With r2SCAN+rVV10, we obtain for a ThS₂ (001) [Pnma]/Sb₂Te₂Se (0001) [R3̄m] junction a W_sep of 0.48 J/m^2, a shortest nearest-neighbor distance across the interface of 3.34 Å and an interface dipole (ID) of 0.49 eV.
With r2SCAN+rVV10, we obtain for C2/c Ta2O5(100) on monolayer WS2 (remark: an idealized interface; this method failed its lab check) an inverse interfacial capacitance density at fixed ionic positions of 9.1 m²/F and an additional equivalent oxide thickness (EOT) with clamped ions of 3.2 Å.